Simulation summary

alpha-germanium monoselenide [Pnma], (001) biaxial strain, ε_∥ = +3%, ε_⊥ = 0
functional: r²SCAN+rVV10
strain energy per atom: 9.435 meV per atom
mean biaxial stress (tension positive): 2.039 GPa

tetragonal Nb2AuCuAg4Te8 [I-4m2], at 4.5 GPa
functional: MACE-MPA-0+D3(BJ) (machine-learned potential)
mean atomic volume: 26 A^3/atom

orthorhombic SrCuInS3 (strontium copper indium sulfide) [Cmcm], ε_[001] = -1%, uniaxial
functional: r2SCAN
mean atomic volume: 21 A^3/atom

Ta4Ni [I4/m]
functional: PBEsol+DMFT
maximum long-time d-shell magnetic moment in the paramagnetic phase: 0.124 Bohr magnetons
largest instantaneous d-shell magnetic moment: 1.074 Bohr magnetons
effective mass enhancement: 1.092